Simulation summary

a parallel bilayer of SnS2 on GaS sliding from AbbA BcA to AbbA CaB stacking, sites lettered from the bottom, anions in capitals, strained to a common lattice / optB86b-vdW (remark: not checked against measurements) / in-plane lattice constant: 3.628 Å / change in electrostatic potential difference across the slab (vacuum above minus vacuum below): 51.0 mV / magnitude of ΔP_2D/2 on switching (out-of-plane dipole per unit area): 0.226 pC/m
surface reaction CCO_ads → CO_ads + C_ads over Ru(10-15) / optB88-vdW//rev-vdW-DF2 (remark: the same calculation in rev-vdW-DF2 missed its lab check) / reaction barrier measured from the adsorbed reactant: 0.54 eV
amorphous HfO2 with 6.7 OH/nm², reaction OH* + MeSH → SMe* + H2O (MeSH = methanethiol), surface cell area 1.19 nm² / HSE06-D3(BJ)//r2SCAN+rVV10 (remark: not checked against measurements; one patch of a glass that a learned potential made; the product isn't quite the equation's) / energy change of reaction from isolated reactants to adsorbed products: -0.56 eV / energy of the separated products relative to the separated reactants: -0.05 eV
gaseous SiMe3Et⁺, doublet, cation of: ethyltrimethylsilane / ωB97X-D3(BJ) / minimum Si–C distance between central atom and ligand: 1.840 Å / maximum centre-to-ligand Si–C distance: 2.221 Å / smallest C–Si–C bond angle: 100 deg / max. bond angle C-Si-C: 117 deg
Cu2O(100) with 5.6 bridging OH/nm² (model of native copper oxide), reaction O-H* + Ru(tmm)(CO)3 → O-Ru(CO)3(tmm·H)* (Ru(tmm)(CO)3 = tricarbonyl(trimethylenemethane)ruthenium) at a full inhibitor layer of acetylacetone (enol) (bound by Hacac + OH* → C5H7O2* + H2O; 2.8 per nm²), less one molecule per cell,, 1.43 nm² surface unit cell, gas-phase pressure of 10 Pa / transition-state theory on rev-vdW-DF2//r2SCAN+rVV10 (remark: not checked against measurements; the product can fall back, so it assumes a further step that takes 1 s; with estimated vibrations) / log₁₀ of the net reaction rate per surface site (s⁻¹) at 150 °C, side reactions ignored: -17.0 / log₁₀ of the net reaction rate per surface site (s⁻¹) at 250 °C, side reactions ignored: -16.4 / log₁₀ of the net reaction rate per surface site (s⁻¹) at 350 °C, side reactions ignored: -16.0
asymmetric 54.0° grain boundary (-2 -11 8)/(-4 -1 2) (Σ63) in bcc Mo / r2SCAN / radius of the largest empty sphere, measured to the nearest nucleus: 2.14 Å
amorphous Al2O3 layer between (110)-oriented molybdenum electrodes with an additional 6.2 oxygen atoms per square nanometre, Al atom (bonded to 4 O at 1.80 to 1.96 Å and 2 Mo at 2.70 to 2.78 Å; 1.6 Å from the defect's centre; 2.4 Å into the amorphous Al2O3 from the electrode's outer plane) at an O vacancy (1.2 Å outside the electrode's outer plane) in a stack / LAK ΔSCF on r2SCAN geometries (remark: atoms' shifts narrowly missed their lab check; one small model of the interface; the stack has a lower, rebuilt form; the shift's zero is unsure by a few tenths of an eV; the frozen core made Al's shifts 12% off in test molecules) / Al 2p core-level shift relative to the mean binding energy 3 to 5.5 Å from the metal in defect-free amorphous Al2O3: -1.67 eV
Si [Fd-3m, #227], under uniaxial tension along [211], all other stress components relaxed / RPBE (remark: the same calculation in r2SCAN missed its lab check) / ideal tensile strength (first maximum of the true stress): 19.1 GPa
gas-phase reaction PCl3 + HF → PFCl2 + HCl / r2SCAN-D4//PBE0-D3(BJ) (remark: not checked against measurements; the barrier from the reactants' complex may be much higher) / single-step enthalpy barrier at 298 K from separated reactants: 120.3 kJ mol⁻¹
removal of one fluorine atom from an isolated TiOF2 molecule to leave TiOF / PBE0-D3(BJ)//ωB97X-D3(BJ) (remark: not checked against measurements) / ΔE_diss(0 K): 6.19 eV
amorphous InGaZnO4 with a surface OH density of 6.9 nm⁻², reaction O-H* + SiCl4 → O-SiCl3* + HCl (first ligand exchange), cell area 1.16 nm² / HSE06-D3(BJ)//r2SCAN+rVV10 (remark: r2SCAN+rVV10 missed its lab check on barriers; a higher saddle may lie on the way; one patch of a glass that a learned potential made) / energy barrier relative to the adsorbed reactants: 0.48 eV / transition-state energy relative to the separated reactants: -0.74 eV / ΔE‡_rev (adsorbed products → TS): 0.63 eV / overall barrier height including desorption, max(Ej − Ei) over all states i and later states j: 0.48 eV
In–As oxidation by Br2(aq) in InAs modeled as the In(OH)2(H2O)-AsH2 cluster, 3 additional explicit water molecules, 1 M etchant, stepwise oxidation, alternative to the lowest pathway found / r2SCAN-D4/SMD//B3LYP-D4 (remark: this method missed its lab check; rough, as a constrained structure stands in for a saddle; the metal has fewer neighbors than in many solids, so may react far more easily than its film; the metal may hold too few waters; ωB97M-V's barriers on metals are below measured ones) / Gibbs free energy barrier at 25 °C (largest rise from the reactants or any preceding minimum): 25.7 kJ mol⁻¹
aqueous cleavage of the Si-Si bond of SiH-Si under the dimer of a nine-atom cage cut from Si(100) and capped with H (a cluster model of silicon) by water, direct reaction in pure water with 3 more waters included explicitly, no intermediate adduct / r2SCAN-D4/SMD//B3LYP-D4 (remark: this method missed its lab check; the change with temperature is unreliable) / log₁₀(k_TST/s⁻¹) per bond (pure H₂O, 80 °C): -6.9 / log₁₀(k_TST/s⁻¹) per bond (pure H₂O, 160 °C): -4.8
single F atom inserted into amorphous TaN, in one cell, at the most stable site, with nearby atoms Ta 2.16, Ta 2.25, Ta 2.39, N 2.44, N 2.47 Å away / r2SCAN (remark: a learned potential made the glass) / F net atomic charge (Bader partitioning): -0.78 e / approximate partial atomic volume of fluorine: -1.0 Å^3 / largest displacement of any host atom (here N): 0.33 Å
sinoite (Si2N2O), Si-site vacancy neighboring a N-site vacancy (V_Si–V_N), global-minimum configuration found for each charge state / HSE06 (remark: the supercell may bias an open shell's anisotropy; not checked against measurements) / minimum eigenvalue of the elastic dipole tensor P(q = +1), electron chemical potential at the VBM (positive for a defect that expands the host): -43.1 eV / intermediate principal double-force moment of the defect (elastic dipole, positive = expansive), charge +1, Fermi level at the top of the valence band: -6.0 eV / most positive principal value of the elastic dipole tensor for charge state +1, Fermi level pinned at the VBM (positive for an expansive defect): 3.9 eV
one W atom adsorbed on O-covered TiN(111) (1 ML O at the positions of the next N plane) / RPBE (remark: the same calculation in r2SCAN+rVV10 missed its lab check on metal adatoms; an idealized termination) / adatom adsorption energy E_ads (gas-phase atom as zero, negative if bound): -3.529 eV